DFT results

Crystal, Symmetry, System, Functional, Result, experiment
2H-MoTe2, -, (0001) facet, r2SCAN+rVV10, valence band maximum below the vacuum level 5.09 eV, "ionisation energy = 4.9 eV ((0001) face, photoemission)"
Ag2BaGeS4, I222, -, r2SCAN meta-GGA, DOS effective mass of electrons mde 0.31 m₀; density of states effective mass of holes mdh 0.50 m₀; minimum CB to CB+1 separation ΔE_min around the CBM 1.49 eV; m*e along the lightest axis 0.23 m₀; m*e along the heaviest axis 0.45 m₀; energy of the lowest opposite-spin conduction state above the conduction band minimum 0.00 eV, -
Cu4MgP2, P42/mnm, -, r2SCAN meta-GGA, atomic volume 13.5 Å³ per atom, -
KNaSb2Se4, P1, -, "r2SCAN, of the electrons alone, at long wavelengths", real part of the refractive index 2.547; birefringence Δn 0.498, -
Ca2Hf3O14Ti3, C2/c, -, HSE06 hybrid DFT, calculated band-gap energy 4.74 eV, -
ScInSe2, R-3m, "temperature: 600, bands: hse06, doping: 21", "Boltzmann transport in two models of scattering (r2SCAN's bands fitted to HSE06's, with spin-orbit coupling)", two-signed Seebeck coefficient at 600 K -48 uV/K, -
O5P2, C2/c, -, PBE0, net magnetic moment μ 0.00 Bohr magnetons per atom, -
CoGaSn, F-43m, -, r2SCAN meta-GGA, crystallographic density Dx 8.09 g/cm3; formation energy with respect to competing phases 127 meV per atom; atomisation energy per atom 3.61 eV per atom; DOS at the Fermi level 0.64 per eV per atom, -
Ta5Nb3O12, R3, -, HSE06 hybrid DFT, atomic volume 13.6 Å³ per atom, -
CoSbSe, P213, -, r2SCAN+rVV10, net magnetic moment μ 0.00 Bohr magnetons per atom, -
Cs6MnO4, P63mc, -, r2SCAN+U, maximum local magnetic moment 3.97 μB; magnetization 0.00 T; E(lowest non-FM order) − E(FM) -1 meV per magnetic atom, -
Ag2O3Si, Pca21, -, r2SCAN+rVV10, ΔEf -1.57 eV per atom, -